Simulation summary

With HLE16, we obtain for monoclinic Mn3ZnS2Te2 (Pm) (shear strain of +3.6% between the [001] and [010] directions) a largest on-site spin moment of 4.574 Bohr magnetons. Calculations on monoclinic Ta2WCN2 (Cm) with HSE06 yield an average DOS within approximately ±0.2 eV of the Fermi level of 0.037 states/eV per atom. Calculations on tetragonal Al4NP2As (P-4m2) with GFN1-xTB (tight binding) yield an atomic volume of 19.0 Å³/atom. With PBEsol, we obtain for monoclinic Cd6Se3STe2 (C2) a theoretical band gap of 0.42 eV.